| crystal | theory | remark | adsorption energy from the free atom (negative if bound) [eV] |
|---|---|---|---|
| single Ru adatom on Cu(100) with 0.25 ML Ir substituted into the top layer | GGA-PBEsol | the same calculation in r2SCAN+rVV10 missed its lab check on metal adatoms; the adatom is metastable, as it's lower once it enters or rearranges the surface; the added element's arrangement is assumed | -5.355 |
| Ru monomer on a monolayer of W strained pseudomorphically to Ta(110) | r2SCAN+rVV10 | this method missed its lab check on metal adatoms; the added element's arrangement is assumed | -6.450 |
| W monomer on a monolayer of Ir strained pseudomorphically to Ru(0001) | RPBE | the same calculation in r2SCAN+rVV10 missed its lab check on metal adatoms; the added element's arrangement is assumed | -6.116 |
| a single Cu adatom on W(110) under 1.5% of biaxial compression | RPBE | the same calculation in r2SCAN+rVV10 missed its lab check on metal adatoms | -3.060 |
| Ru/TiN(100) (single adatom, bare surface) | r2SCAN+rVV10 | this method missed its lab check on metal adatoms; the program warned about an electronic state | -3.645 |
| single Cu adatom on Mo(110) with 0.25 ML W substituted into the top layer | GGA-PBEsol | the same calculation in r2SCAN+rVV10 missed its lab check on metal adatoms; the added element's arrangement is assumed | -3.785 |
| a single Mo adatom on one layer of pseudomorphic Co on Rh(111) | RPBE | the same calculation in r2SCAN+rVV10 missed its lab check on metal adatoms; the adatom is metastable, as it's lower once it enters or rearranges the surface; it's partly embedded in the top layer; the added element's arrangement is assumed | -4.311 |
| single Cu adatom on Co(0001) with 0.25 ML Mo substituted into the top layer | r2SCAN+rVV10 | this method missed its lab check on metal adatoms; the added element's arrangement is assumed | -3.604 |
| single Pd adatom on one-layer MoS2 | r2SCAN+rVV10 | this method missed its lab check on metal adatoms | -2.643 |
| individual Ir ad-atom on Ir(111) whose topmost layer has one in four atoms replaced by Pb | r2SCAN+rVV10 | this method missed its lab check on metal adatoms; a lower site may have been missed; the adatom is metastable, as it's lower once it enters or rearranges the surface; the added element's arrangement is assumed | -5.302 |
| a single Mo adatom on bare θ-TaN(0001), ending in Ta | rev-vdW-DF2 | the same calculation in r2SCAN+rVV10 missed its lab check on metal adatoms | -5.676 |
| a single Zn adatom on Si(111), with one CH3 on each top Si atom | HSE06+D3(BJ)//r2SCAN+rVV10 | the same calculation in r2SCAN+rVV10 missed its lab check on metal adatoms | -0.191 |